Calculated properties

| Crystal | Space group | Case | Functional | Result |
|---|---|---|---|---|
| K$_{3}$CuGe$_{4}$ | #115 | - | DFT-PBE | magnetization M 0.00 μ_B/atom |
| Cs$_{3}$MgBr$_{5}$ | #140 | - | r2SCAN+rVV10 | atomic volume 38.5 Å³/atom |
| MnRuRhP | P4/nmm | - | DFT (r2SCAN) | atomic volume 13.0 Å³/atom |
| Ta$_{3}$Mn$_{2}$Fe$_{2}$As | #99 | - | DFT (r2SCAN) | magnetization M 0.23 μ_B/atom |
| iron(II) perrhenate | #2 | - | r2SCAN+U | density 2.74 g/cm³; energy above the convex hull of competing phases 31 meV atom⁻¹ |
| LaHoSeS$_{2}$ | #62 | - | DFT-PBE | formation energy per atom -2.07 eV per atom |
| BaLaAgCuO$_{4}$ | #99 | - | r2SCAN linear response, mean field | T_N^MFA (linear response) 433 K |
| LiNi$_{3}$O$_{4}$ | #65 | element: Li | r2SCAN+U | avg. E$_{bind}$ of Li in the lattice 3.44 eV per atom; average open-circuit voltage (OCV) for full lithium removal 3.44 V; (V$_{filled}$ − V$_{empty}$)/V$_{empty}$ for Li insertion 1.6 %; energy above competing phases after complete Li removal -3 meV atom⁻¹; average voltage for complete lithium deintercalation 3.44 V |